Calculated properties

Compound; Space group; System; Functional; Result
triclinic Hf3Se3S2Te; P1; -; hybrid DFT (HSE06); theoretical band gap E_g 1.09 eV
tetragonal B2PAs; I-42d; -; hybrid DFT (HSE06); theoretical band gap E_g 1.88 eV
Ta2NbRu3Ni3Cu3; P-1; -; DFT (r2SCAN); formation energy -0.21 eV per atom
HfZrAu2; Pmmm; -; hybrid DFT (HSE06); "mean density of states in a window of roughly ±0.2 eV centred on E_F 0.773 states/eV per atom; mean magnitude of the group velocity on the Fermi surface 5.868 10⁵ m/s"
rhombohedral WCd2MgO6; R3; -; DFT (r2SCAN); theoretical E_g (direct) 3.088 eV
Ti3Mo2Ge3C8; P3m1; -; DFT (PBEsol); lowest zone-center optical phonon frequency (negative if imaginary) 32.27 cm-1
tetragonal ZnMgSe2; P-4m2; 4 GPa; DFT (PBEsol); theoretical E_g (direct) 1.986 eV
Cd3Ga3Bi3SeS2; Cm; -; DFT (PBEsol); theoretical band gap E_g 0.00 eV
bct In; -; -; DFT (r2SCAN); "ρ_0λ within the basal plane 7.782 10⁻¹⁶ Ω m²; c-axis resistivity scaling figure of merit (ρ_0λ) 6.933 10⁻¹⁶ Ω m²"
tetragonal SnBaN2; I-42d; -; hybrid DFT (HSE06); "ρ 6.400 g/cc; average nearest-neighbor distance ⟨d_NN⟩ 2.239 Å; a-axis length 6.087 Å; unit-cell parameter c 7.956 Å; mean distance between the barium site and the 4 closest atoms 2.739 Å"
orthorhombic Mo2ZrC; Cmmm; at the lattice parameters of ZrTa2C; DFT (PBEsol); "mean density of states in a window of roughly ±0.2 eV centred on E_F 0.949 states/eV per atom; mean magnitude of the group velocity on the Fermi surface 3.137 10⁵ m/s; orientationally averaged unscreened plasma frequency 4.537 eV; product of resistivity and electron mean free path, averaged over directions 9.001 10⁻¹⁶ Ω m²"
cubic AlCuIr2; Fm-3m; -; DFT (r2SCAN); atomic volume 13.2 Å³ per atom